Crystal & Symmetry & System & Theory & Quadrupole coupling constant C$_Q$(²⁷Al) [MHz] & Local spin population from Voronoi analysis [electrons] \\
\hline
wurtzite AlN & P6$_3$mc, no. 186 & substitutional Zr on the Al site next to substitutional C on the N site, charge +1, spin 1/2, about C3v symmetry, nucleus: Al with 4 N at 1.89 Å, 4.26 Å from the atom with the most spin, mean of 6 alike & PBEsol on HSE06 geometries & 1.12 & 0.003 \\